Simulation summary

Calculations on the molybdenum-containing Σ = 3 (112)[1-10] symmetrical tilt boundary in face-centred cubic Cu (substitutional solute on the Cu site, 1.6 atoms nm⁻²) with r²SCAN + Landauer transport (remark: this method missed its lab check on pure metals' clean boundaries; what a magnetic solute adds depends strongly on the functional; the functionals differ on the solute's moment; may not be converged) yield a RA_↑ of 1.04 fΩ m² and a spin-down specific resistance of 1.18 fΩ m².